At the DFT-LDA level, Zr4GaSnC2 in P-6m2, hexagonal shows a density of electronic states g(E) within roughly 0.2 eV on either side of the Fermi level of 0.304 states/eV per atom.
According to MACE-MPA-0 (machine-learned potential), Co3PtNi3 in P6_3/m, hexagonal has a Voigt–Reuss–Hill shear modulus of 92.46 GPa, an aggregate Young's modulus Y (VRH) of 243.0 GPa, an elastic tensor component C11 of 361.3 GPa, an elastic tensor component C12 of 164.1 GPa, an elastic tensor component C13 of 133.7 GPa and an elastic tensor component C33 of 376.3 GPa.
According to HSE, Pt substituting for Li in RbLiCrO4 in P63 (1 in 6) (remark: doubtful: it includes the strain energy of another functional's geometry) has an energy of substitution of 4.43 eV.
According to DSH, a substitutional bromine impurity at the iodine site (next to 3 Cs, 1 In and 2 Rb) in Cs2RbInI4 in P2/m, monoclinic (on 1 of 16 sublattice sites) has a calculated largest gap near E_F of 4.920 eV and a calculated E_LUMO − E_HOMO of 4.920 eV.
At the GGA-PBEsol level, a substitutional indium impurity at the cadmium site (site 2 of 4) in Cd4GeSe6 in Cc, monoclinic (on 1 of 16 sublattice sites) shows an energy of substitution of 0.49 eV.
At the RS-DDH level, Bi substituting for Sn in Sn2GeS2Se4 in C2/m (1 in 6) shows a calculated largest gap near E_F of 0.357 eV and a calculated E_LUMO − E_HOMO of 0.000 eV.
According to r²SCAN, ordered GaAs0.625Sb0.375 in Pmm2, orthorhombic has an a-axis lattice constant of 4.138 Å, a cell length b of 8.279 Å and a cell parameter along the c axis of 11.65 Å.
According to HSE, a (101) film of Co2PtNi2Al5 (about 8 Å thick (on the ordered crystal's own axes)) has a density of electronic states g(E) within roughly 0.2 eV on either side of the Fermi level of 0.236 states/eV per atom, a spin polarization near the Fermi level of 6.99 % and a largest local magnetic moment (spin contribution) of 1.804 μB.